Calculated properties

Task: estimate the GGA-PBEsol result for germanium-doped ZrO₂, antipolar orthorhombic phase (Pbca), dopant concentration 18.8% of cation sites (stress-free, one quasi-random Zr26Ge6O64 cell) (remark: not checked against measurements).
Answer: shortest edge length of the pseudo-cubic unit cell 5.005 angstrom, middle pseudocubic lattice parameter 5.071 angstrom and max(apc, bpc, cpc) 5.169 angstrom

Q: What does PW6B95-D3(BJ)//ωB97X-D3(BJ) give for the gas-phase protolysis In(CH3)3 + N2H4 → In(NH2NH)(CH3)2 + CH4?
A: The ΔrH(298 K) is -46.8 kJ mol⁻¹.

Task: estimate the rev-vdW-DF2 result for the reaction SiBr2Cl2* → SiBr2Cl* + Cl* on Si-terminated TaSi2(10-12) (remark: this method missed its lab check).
Answer: activation energy from the adsorbed reactant 0.59 eV and saddle-point energy with respect to the gaseous reactant 0.12 eV

Q: What does r²SCAN give for a Zn atom (bonded to 4 O at 1.97 to 2.09 Å) in amorphous indium zinc oxide with an atomic In:Zn ratio of 1:3 (defect-free, quenched sample 4) (remark: such values missed their lab check; a learned potential made the glass)?
A: The nuclear quadrupole coupling constant C_Q of ⁶⁷Zn is 21.0 MHz and the EFG asymmetry parameter η is 0.66.

Q: What does r2SCAN on HSE06 geometries give for a vacancy of Hf next to a vacancy of O in monoclinic HfO2 (P21/c) (charge -1, spin 1/2, on the O site with 3 Hf at a mean 2.08 Å, about C1 symmetry, nucleus: Hf with 7 O at 2.04 to 2.26 Å, 4.6 Å from the atom with the most spin) (remark: this charge is never the stable one; the isotropic part lacks core polarization)?
A: The ¹⁷⁷Hf Fermi contact hyperfine interaction is 2.65 MHz and the ¹⁷⁷Hf anisotropic hyperfine parameter b (A∥ = a + 2b) is 0.82 MHz.

Task: estimate the r2SCAN+rVV10//rev-vdW-DF2 result for CH3OH adsorbed on Mo(110) precovered with 7.1 F per nm² (1.12 nm² cell) (remark: the same calculation in rev-vdW-DF2 missed its lab check on clean surfaces).
Answer: adsorption energy, with more negative values meaning stronger binding -1.11 eV and change in adsorption energy relative to the clean surface (positive = weaker binding) -0.15 eV

Task: estimate the RPBE on r2SCAN geometries result for [010](001) slip in NiSi (Pnma) (between atomic planes 0.93 Å apart, axes b < a < c) (remark: not checked against measurements).
Answer: unstable stacking energy, atoms relaxed only perpendicular to the fault plane 1704 mJ/m²

Q: What does B3LYP-D4/C-PCM give for the HF pathway for Si–O cleavage of the SiO_xN_y model cluster Si(NHSiH₃)(OSiH₃)(OH)-OSiH₃ in water (3 further explicit waters, etchant at 1 mol/L, associative path) (remark: this method missed its lab check)?
A: The Gibbs free energy increase at 25 °C between the two points that define the ωB97M-V barrier is 62.0 kJ mol⁻¹.